First-principles data

With CCSD(T)//ωB97X-D3(BJ), we obtain for the gas-phase dissociative ionization e⁻ + BMe2(NHtBu) → BMe(NHtBu)⁺ + CH3 + 2 e⁻ (remark: not checked against measurements) a 0 K thermochemical limit for the reaction of 9.89 eV.
Calculations on cyclo[C(CC)CHCHCHCH] adsorbed on Al/Ru-terminated RuAl(110) with rev-vdW-DF2 yield a d_min(C–Ru), adsorbate C to surface Ru of 1.91 Å, a d_min(C–Al), adsorbate C to surface Al of 2.21 Å and a maximum C-C bond length within the adsorbate of 1.51 Å.
With ωB97M-V/SMD//B3LYP-D4, we obtain for transition state no. 3 in the aqueous reaction of the fluorine anion F⁻ that cleaves the Si-Ge bond of Si(GeH3)(OH)2-GeH3, a SiGe cluster model (2 further explicit waters, etchant at 1 mol/L, associative path; at this point: H transfer) an intrinsic atomic orbital partial charge on the central silicon atom of 1.62 e and a leaving-germanium IAO charge of -0.12 e.
With r²SCAN+rVV10, we obtain for a Pca2_1 ZrO2 (100) slab in vacuum (6 cation layers) (c-polar, clean 1×2 slab cell, 1 Ge substituting Zr per 51 Å² cell, dopants in the top cation layer) (remark: not checked against measurements) an average change in bond vectors upon doping, cation layer 1 counted from the surface near the dopants of 0.22 Å, an average change in bond vectors upon doping, cation layer 2 counted from the surface near the dopants of 0.15 Å, an average change in bond vectors upon doping, cation layer 3 counted from the surface near the dopants of 0.04 Å, an average change in bond vectors upon doping, cation layer 4 counted from the surface near the dopants of 0.02 Å, an average change in bond vectors upon doping, cation layer 5 counted from the surface near the dopants of 0.01 Å and an average change in bond vectors upon doping, cation layer 6 counted from the surface near the dopants of 0.01 Å.
With r²SCAN+rVV10, we obtain for CH4 adsorbed on Ge(110), with one H on each top Ge atom (coverage 0.74 per nm², intact) a closest-contact distance between adsorbate C and surface Ge atoms not bonded to each other of 3.94 Å and a largest change in C–H bond distance upon adsorption of 0.001 Å.
With r²SCAN+rVV10, we obtain for the reaction O-Zr(NEtMe)3* → O-Zr(NEtMe)(NMeCHMe)* + HNEtMe (hydrogen transfer between ligands; following O-H* + Zr(NEtMe)4 → O-Zr(NEtMe)3* + HNEtMe; the grafted Zr is bonded to one O and one OH of the surface) on α-cristobalite SiO2(101) surface with 4.9 single silanol groups/nm² (1.63 nm² surface cell) (remark: not checked against measurements; other bonds change too) an activation barrier for the reverse reaction, starting from the adsorbed products of 0.85 eV and an overall Ea (max. rise from any state to a later state, incl. desorption) of 1.75 eV.
With DFT (LDA), we obtain for Pca2₁ Hf0.5Zr0.5O2 with 6.25% Sr on cation sites, compensated by vacancies on 3.12% of O sites ((111) film with εxx = εyy = +2% in the film plane, one Hf15Zr15Sr2O62 SQS supercell, homogeneous reversal via space group Pbcm, O atoms traversing the cation planes) (remark: not checked against measurements) a ΔEsw (switching barrier) of 141.0 meV per formula unit, an energy offset of the reversed-polarization state from the starting state, without dopant migration of 0.8 meV per formula unit and a c-axis spontaneous polarization, half the polarization change on switching of 66.1 μC/cm2.
With ωB97M-V/SMD//B3LYP-D4, we obtain for the second transition state in the aqueous cleavage of the Ge-O bond of Ge(OH)3-OSiH3 (a cluster model of SiGe's oxide) by water (6 further explicit waters, in pure water, associative path; at this point: H transfer) a Ge(central)–O(leaving) Wiberg index of 0.56, an intrinsic atomic orbital partial charge on the central germanium atom of 1.73 e and a leaving-oxygen IAO charge of -0.99 e.
Calculations on an O atom (bonded to 4 In; 3.26 Å from the defect) at interstitial H (charge -1; as H on metal; nearest metals In at 1.8 Å, Zn at 2.0 Å, In at 2.6 Å, Ga at 3.0 Å and Ga at 3.2 Å) in amorphous 4:1:1 indium-gallium-zinc oxide with LAK on r²SCAN geometries (remark: such values missed their lab check; a learned potential made the glass; usually not the lowest form at this charge; the sign means little, as η is near 1) yield a ¹⁷O quadrupole coupling constant (C_Q) of 1.84 MHz.
With HSE06 ΔSCF on r²SCAN+rVV10 geometries, we obtain for an F atom (in F3Si; bonded to Si, and to Ga of the surface) of reacted SiF4 (split into F3Si (on Ga and O) and F (on Ga)) on clean β-Ga2O3(010) surface (adsorbed at a surface density of 0.73 × 10¹⁴ per cm²) (remark: not checked against measurements; the surface is metastable, as it has a lower form; other products may be lower) a F 1s BE shift (reference: F attached to Si in SiF4 vapor) of -0.69 eV.
Calculations on a complex of a substitutional Li impurity at the Be site and a substitutional Li impurity at the Be site (LiBe–LiBe) in wurtzite BeO (P63mc, #186) (ground-state structure at each charge state q) with DFT-HSE06 (remark: not checked against measurements) yield a relaxation volume of the defect with charge +1, electron chemical potential at the VBM of 12.2 Å^3, a relaxation volume for q = +1, EF at the CBM of 20.2 Å^3, a biaxial strain coefficient of the formation energy ((001) plane, tensile strain positive) in charge state +1, Fermi energy at the valence-band maximum of -167 meV/%, a dE_f/dε for uniaxial stress ∥ [100] (ε > 0 in tension, q = +1, EF = E_VBM, min. over orientations) of -126 meV/% and a formation energy change per unit tensile strain under [100] uniaxial stress, highest value over orientations, q = +1, EF at the valence band maximum of 42 meV/%.
With PBEsol on r²SCAN geometries, we obtain for vacancy-assisted Y migration in RhSi (Pnma, #62) (substitutional on the Rh site, paired with a Rh vacancy, b < a < c setting, chemical potentials limited by the elemental phases or spontaneous vacancy formation, competing compounds neglected) (remark: the same calculation in r2SCAN missed its lab check; may not be converged with the cell's size; an upper bound; diffusion in real samples may be far faster) a diffusion activation energy at the equilibrium vacancy concentration under Rh-rich conditions of 3.93 eV and a diffusion activation energy at the equilibrium vacancy concentration under Si-rich conditions of 2.16 eV.
With RPBE//rev-vdW-DF2, we obtain for dissociation of adsorbed AlH(CH3)Cl into AlH(CH3)* and Cl* on Al-terminated Ni2Al3(10-11) (remark: this method puts whole depositions too far uphill) a ΔrE for separately adsorbed species of -0.18 eV.
Calculations on [WO2(C4H4O5)(OH)]⁻ in aqueous solution (octahedral, singlet, ligand bound by 1 alcohol O and 2 carboxyl O, protonated at carboxyl O; ligand, in any protonation state: L-malate) with ωB97M-V/SMD//B3LYP-D4 with 12 explicit outer waters yield a total IAO charge on the outer water molecules of -0.10 e.
Calculations on the Cl-on-Se substitutional defect in unsupported monolayer 2H-WSe2 subjected to 2% equibiaxial compression with r²SCAN+rVV10 (remark: such values missed their lab check) yield a transition level ε(+/0) measured from the VBM of 1.19 eV, a transition level ε(+/0) measured down from the CBM of 0.58 eV, a (+1/0) charge transition level relative to the vacuum level of -4.08 eV, a transition level ε(0/-) measured from the VBM of 1.63 eV, a transition level ε(0/-) measured down from the CBM of 0.13 eV and a (0/-1) charge transition level relative to the vacuum level of -3.63 eV.
Calculations on a Zn atom (bonded to 4 O at 1.94 to 2.04 Å; 3.0 Å from the defect's centre; 6.7 Å into the amorphous InGaZnO4 from the other interface) at an O vacancy with added 2 H (charge +4; 6.3 Å into the amorphous InGaZnO4 from the interface) in a stack of bilayer of a-Al2O3 on top of a-InGaZnO4 with HSE06 ΔSCF (remark: atoms' shifts narrowly missed their lab check; one small model of the interface; includes a wider rearrangement of the stack; an unsure alignment; the passivant doesn't stay bonded at the defect) yield a Zn 2p XPS peak shift toward higher binding energy from the average position inside the amorphous InGaZnO4 before the defect is introduced of 1.18 eV.
Calculations on CH3CHI adsorbed on Ru(0001) precovered with 3.1 Me-amd per nm² (1.59 nm² cell, Me-amd: N,N'-dimethylacetamidinate) with rev-vdW-DF2 yield a net atoms-in-molecules (AIM) charge of the adsorbate of -0.28 e, an adsorbate-induced work function change of 0.19 eV and a largest harmonic frequency of the adsorbed species of 2998 cm-1.
With r²SCAN+rVV10//rev-vdW-DF2, we obtain for SiHI2(ads) on (Ni,Si)-terminated NiSi(111) with CH2CHCH2(ads) already present at 1.7 nm⁻² (1.16 nm² surface supercell) (remark: the same calculation in rev-vdW-DF2 missed its lab check on clean surfaces; an adsorbed state may be short-lived) a formation energy w.r.t. HI(g) + SiH4(g) + H2(g) of -2.86 eV and a change in adsorption energy relative to the clean surface (positive = weaker binding) of 0.07 eV.
With r²SCAN on HSE06 geometries, we obtain for a complex of a substitutional Ti impurity at the Hf site and a missing O atom (TiHf–VO) in HfSiO4 (I41/amd, #141) (charge +1, spin 1/2, about Cs symmetry, nucleus: Hf with 8 O at 2.11 to 2.27 Å, 3.62 Å from the atom with the most spin) (remark: hardly checked against measurements for such a metal; the isotropic part lacks core polarization) a ¹⁷⁷Hf Fermi contact hyperfine interaction of 9.79 MHz and a ¹⁷⁷Hf anisotropic hyperfine parameter b (A∥ = a + 2b) of 0.41 MHz.
Calculations on the nearest metal to an H on metal at interstitial H (charge -1) in amorphous 1:4:1 indium-gallium-zinc oxide with LAK on r²SCAN geometries (remark: such values missed their lab check; a learned potential made the glass; some sites include a lasting rearrangement of the glass; most sites probably have a lower form) yield an upper end of the range of unsigned ⁷¹Ga quadrupole couplings C_Q at 21 such gallium sites of 31.5 MHz, a standard deviation (1σ) of the magnitude of the ⁷¹Ga quadrupolar coupling constant C_Q over 21 sites where that atom is Ga of 6.3 MHz, a mean absolute ⁷¹Ga quadrupolar coupling constant C_Q for the 7 GaO_3H_1 sites of 17.7 MHz, a mean absolute ⁷¹Ga quadrupolar coupling constant C_Q for the 10 GaO_4H_1 sites of 20.8 MHz and a mean absolute ⁷¹Ga quadrupolar coupling constant C_Q for the 4 GaO_5H_1 sites of 18.8 MHz.
With PBE0-D3(BJ)/SMD//B3LYP-D4, we obtain for the aqueous cleavage of the Ge-Ge bond of GeH2(GeH3)-GeH3 (a cluster model of germanium) by HF2⁻ (6 further explicit waters, etchant at 1 mol/L, direct path with no adduct) (remark: this method missed its lab check; rough, as its top isn't a saddle; ωB97M-V's barriers for Ge and SiGe are far above those from measured etch rates) an overall free-energy barrier ΔG‡ (25 °C, largest climb from the reactants or any earlier minimum) of 155.9 kJ/mol and a log10 k (Eyring, per bond, k in s⁻¹, 25 °C, 1 M etchant) of -14.5.
Calculations on interstitial W in amorphous Al3O3N (EF − E_VBM = Eg/2) with r²SCAN+rVV10 on r²SCAN geometries (remark: not checked against measurements; a learned potential made the glass; a higher charge may be more stable) yield an equilibrium charge state of 3 e.
Calculations on cyclo[CH(SiI)CHCHCHCH] adsorbed on Si-terminated Mo5Si3(110) with rev-vdW-DF2 (remark: a bond is so stretched that an adsorbate may be little more than its pieces) yield a maximum C-C bond length within the adsorbate of 1.57 Å.
Calculations on a shorted capacitor of polar (Pca21) HfO2 (001) between Ti-ended TiN(111) electrodes (8 cation planes thick, rock-salt TiN strained to fit the film, abrupt single-domain model, polarization counted from cubic fluorite, with 1/2 O added and 1/2 H added for each outermost cation at its top interface, polarized toward the top interface, at the interface that the polarization points toward) with r²SCAN+rVV10 (remark: not checked against measurements) yield a 2D density of Hf(film)···Ti(electrode) close contacts of 29.3 per nm², a d_min(Hf_film–Ti_electrode) of 2.82 Å and a mean contact distance d(Hf_film–Ti_electrode) of 3.42 Å.